## silicon dangling bond with two Si neighbors and one O neighbor, near the interface of a HfO2/SiO2 bilayer on Si(001), 0.5 Å into the Si from interface 4, the lower (001) face of Si against SiO2, total charge 0, reaction: Si• + H2O → Si-OH + H
HSE06 + transition-state theory with a kT/h prefactor results
remark: one path at one site in one model; the released atom ends up bonded, not free; not checked against measurements
log10 of the zero-point-corrected reverse rate per second (at 125 °C): -5.9
log10 of the zero-point-corrected reverse rate per second (at 400 °C): 2.0